We ran Boltzmann equation in r²SCAN on Cu$_{2}$GeO$_{3}$ (Cmc2$_{1}$) and found that its ratio of coherence conductivity κ$_{c}$ to total lattice thermal conductivity κ$_{L}$ at 300 K (BTE with the r2SCAN functional) is 15.75 %, its ratio of κ$_{L}$ in the most conductive direction to that in the least conductive at 300 K (Boltzmann transport, r²SCAN) is 1.64, its smallest principal value of the lattice thermal conductivity tensor at 300 K from the Boltzmann transport equation with r²SCAN is 1.68 W m-1 K-1, its average frequency-normalised phonon linewidth at 300 K (Boltzmann transport, r2SCAN) is 4.26 % and its lattice thermal conductivity (κ$_{xx}$ + κ$_{yy}$ + κ$_{zz}$)/3 at 300 K in r2SCAN is 2.1 W m-1 K-1. We ran r²SCAN on alpha-strontium aluminate and found that its magnetization M is 0.00 μB/atom. We ran GGA-PBEsol on Zr3Al3C5 (P63/mmc) (wavelength: 555, thickness: 200) and found that its reflectance contrast between polarisations at 555 nm is 10 points. We ran r²SCAN+rVV10 on Sb$_{2}$SeCl (R$\bar{3}$m) and found that its D$_{calc}$ is 5.05 g/cm3, its energy relative to competing phases is 56 meV atom⁻¹ and its cohesive energy is 2.84 eV/atom. When GdMg2Cu (Cmcm) is calculated with Meep, on r²SCAN, the wire-grid PER at 365 nm is 17.2 dB and the wire-grid polarizer transmittance at 365 nm is 62 %. We ran GGA-PBEsol on Zr$_{4}$In$_{2}$N (I4$_{1}$/amd) and found that its bulk elastic modulus is 128 GPa. We ran r²SCAN on Ti2TaSn (Cmcm) and found that its ΔE$_{f}$ is -0.30 eV/atom. When Ba$_{2}$YInSe$_{5}$ (Cmc2$_{1}$) is calculated with r²SCAN+rVV10, the ε$_{s}$ is 13.0. When Ni$_{5}$Si(131) surface (Cmmm) is calculated with r²SCAN, the electron work function is 4.99 eV. When AcAs (Fm$\bar{3}$m) (temperature: 600, carriers: holes, doping: 19) is calculated with r²SCAN, the theoretical electronic band gap E$_{g}$ with SOC included is 0.20 eV. We ran r²SCAN on Mn4PdS8 (C2/m) and found that its magnetization M is 0.00 μB/atom. When HfW (Pm$\bar{3}$m) is calculated with r²SCAN, the ΔE$_{f}$ is 0.24 eV/atom. When Cu2AsS4 (I-42m) is calculated with r²SCAN+rVV10, from the optical spectrum, the Drude plasma frequency is 2.53 eV. We ran r²SCAN+rVV10 on Ag$_{2}$SbSe$_{3}$(111) surface (C2/m) and found that its specific surface energy is 0.23 J m-2. When Cr$_{2}$VO$_{6}$ (P4$_{2}$/mnm) is calculated with r²SCAN, the bulk elastic modulus is 243 GPa. We ran HSE on NiSO4 (Pnma) (temperature: 300) (remark: without scattering by spins) and found that its κ$_{ph}$ at 300 K along the most thermally conductive direction, from the BTE at the HSE06 level is 2.83 W m-1 K-1, its κ$_{L}$,avg (300 K, isotopically pure, BTE, HSE06) is 2.28 W m-1 K-1, its a-axis lattice thermal conductivity at 300 K (BTE, HSE06) is 2.83 W m-1 K-1, its κ$_{L}$ along b at 300 K (BTE, HSE06) is 2.04 W m-1 K-1 and its c-axis lattice thermal conductivity at 300 K from the Boltzmann transport equation with HSE06 is 1.90 W m-1 K-1.